Task: estimate the r2SCAN meta-GGA result for Sr2CuAsN in P21/m, No. 11.
Answer: optical dielectric constant (real part, 633 nm) 5.5 and ε″(633 nm) 5.6

Task: estimate the r2SCAN+rVV10 result for Hg4TeSeS2 in I-42m.
Answer: optical dielectric constant (real part, 633 nm) 10 and ε″(633 nm) 6.1

Task: estimate the r2SCAN meta-GGA result for Ag6Au5Zn in Immm, No. 71.
Answer: optical dielectric constant (real part, 633 nm) -16 and ε″(633 nm) 2.9

Q: What does r2SCAN meta-GGA give for CaIrPtAl2 in P4/nmm?
A: The optical dielectric constant (real part, 633 nm) is -7.0 and the ε″(633 nm) is 23.

Q: What does r2SCAN meta-GGA give for AgIn4SnS8 in R3m, No. 160?
A: The optical dielectric constant (real part, 633 nm) is 6.9 and the ε″(633 nm) is 1.2.

Task: estimate the r2SCAN+rVV10 result for FrAmTe2 in R-3m, No. 166.
Answer: optical dielectric constant (real part, 633 nm) 5.6 and ε″(633 nm) 3.4

Task: estimate the r2SCAN meta-GGA result for ordered ZrGe0.5Si0.5 in P21/m, No. 11.
Answer: optical dielectric constant (real part, 633 nm) 0.53 and ε″(633 nm) 18

Task: estimate the r2SCAN meta-GGA result for Mg2Ni2Cu in P4/mbm, No. 127.
Answer: optical dielectric constant (real part, 633 nm) -0.83 and ε″(633 nm) 21

Q: What does r2SCAN meta-GGA give for PdPt5B3 in C2/m, No. 12?
A: The optical dielectric constant (real part, 633 nm) is 4.9 and the ε″(633 nm) is 16.

Q: What does r2SCAN meta-GGA give for Mg3Pd12In in P4/mmm, No. 123?
A: The optical dielectric constant (real part, 633 nm) is -5.1 and the ε″(633 nm) is 19.

Q: What does r2SCAN+U give for YbFe2O4 in C2/m, No. 12?
A: The optical dielectric constant (real part, 633 nm) is 4.1 and the ε″(633 nm) is 1.2.

Q: What does r2SCAN meta-GGA give for HoNi4P2 in P42/mnm, No. 136?
A: The optical dielectric constant (real part, 633 nm) is -3.3 and the ε″(633 nm) is 14.

Task: estimate the r2SCAN meta-GGA result for La3Ni2Si7 in Cmmm, No. 65.
Answer: optical dielectric constant (real part, 633 nm) -2.4 and ε″(633 nm) 24

Task: estimate the r2SCAN meta-GGA result for LaY2AlN in P4/mmm.
Answer: optical dielectric constant (real part, 633 nm) -2.1 and ε″(633 nm) 18

Task: estimate the r2SCAN meta-GGA result for Zr6ZnIn in P4/mmm.
Answer: optical dielectric constant (real part, 633 nm) -4.9 and ε″(633 nm) 23

Q: What does r2SCAN meta-GGA give for PdAg2Au6 in C2/m, No. 12?
A: The optical dielectric constant (real part, 633 nm) is -8.9 and the ε″(633 nm) is 11.

Q: What does r2SCAN meta-GGA give for La4RhPtAu2 in P2/m, No. 10?
A: The optical dielectric constant (real part, 633 nm) is -18 and the ε″(633 nm) is 15.

Task: estimate the r2SCAN meta-GGA result for Sc3Ag in Imma, No. 74.
Answer: optical dielectric constant (real part, 633 nm) -2.4 and ε″(633 nm) 17

Task: estimate the r2SCAN meta-GGA result for PdAl2 in Pnma, No. 62.
Answer: optical dielectric constant (real part, 633 nm) 5.2 and ε″(633 nm) 27

Q: What does r2SCAN meta-GGA give for Mg2NbPt3 in P4/mmm?
A: The optical dielectric constant (real part, 633 nm) is -11 and the ε″(633 nm) is 19.

Task: estimate the r2SCAN meta-GGA result for CaPtGa in Pnma, No. 62.
Answer: optical dielectric constant (real part, 633 nm) -2.4 and ε″(633 nm) 14

Q: What does r2SCAN meta-GGA give for Au3ZnGa in P21/m, No. 11?
A: The optical dielectric constant (real part, 633 nm) is -23 and the ε″(633 nm) is 21.

Task: estimate the r2SCAN meta-GGA result for La4Ge5Si2 in P2/m.
Answer: optical dielectric constant (real part, 633 nm) -3.8 and ε″(633 nm) 19

Q: What does r2SCAN meta-GGA give for Sc2MoMn in P4mm?
A: The optical dielectric constant (real part, 633 nm) is -0.70 and the ε″(633 nm) is 19.

Task: estimate the r2SCAN meta-GGA result for ordered Hf0.5Zr0.5PdAgIn in P-4m2, No. 115.
Answer: optical dielectric constant (real part, 633 nm) 0.35 and ε″(633 nm) 13

Q: What does r2SCAN meta-GGA give for LaPd8P2 in C2/m, No. 12?
A: The optical dielectric constant (real part, 633 nm) is -5.4 and the ε″(633 nm) is 20.

Q: What does r2SCAN meta-GGA give for Ba2IrIn6 in P-3m1, No. 164?
A: The optical dielectric constant (real part, 633 nm) is -7.3 and the ε″(633 nm) is 18.

Task: estimate the r2SCAN meta-GGA result for YIrO5 in C2/c, No. 15.
Answer: optical dielectric constant (real part, 633 nm) 6.3 and ε″(633 nm) 10

Task: estimate the r2SCAN meta-GGA result for Ti8Ge2C3N3 in P-3m1, No. 164.
Answer: optical dielectric constant (real part, 633 nm) -6.3 and ε″(633 nm) 26

Q: What does r2SCAN meta-GGA give for RhPtSb2 in P-3m1, No. 164?
A: The optical dielectric constant (real part, 633 nm) is -9.1 and the ε″(633 nm) is 16.

Task: estimate the r2SCAN meta-GGA result for Hf2TiNi4Ge4 in Immm.
Answer: optical dielectric constant (real part, 633 nm) 4.8 and ε″(633 nm) 22

Task: estimate the r2SCAN meta-GGA result for ZrTi2AuN in P4/mmm.
Answer: optical dielectric constant (real part, 633 nm) 1.7 and ε″(633 nm) 22